clean Ru(0001) vs. SiOCH modelled as methylated a-SiO2 with 2.8 Si-CH3/nm² and 1.4 OH/nm², initial uptake of bis(cyclopentadienyl)ruthenium after the inhibitor trimethoxy(propyl)silane (100 Pa; a layer with a one-molecule gap in each cell wherever it stays), precursor pressure of 10 Pa by transition-state theory on optB88-vdW//r2SCAN+rVV10 (no better than guessing on published processes) (remark: r2SCAN+rVV10 missed its lab check on sticking probabilities; first steps on ideal surfaces, not a film's selectivity; one patch of a glass that a learned potential made; the slab may have a lower form; this approach missed its lab check on selectivity; uptake on Ru(0001) is rough; uptake on SiOCH may be too low) => log10 of the uptake rate on Ru(0001) over that on SiOCH (250 °C) 13.3, log10 of the uptake rate on Ru(0001) over that on SiOCH (350 °C) 10.6
HF adsorbed on hydroxylated monoclinic ZrO2(-111), with 2.3 terminal OH, 2.3 bridging OH and 2.3 H2O per nm², coverage 0.75 per nm², reacted: split into F (on Zr) and H (on O), 1 F-H bond opened by rev-vdW-DF2//r2SCAN+rVV10 (remark: not checked against measurements; other products may be lower) => reactive adsorption energy from the gas (negative if exothermic) -1.57 eV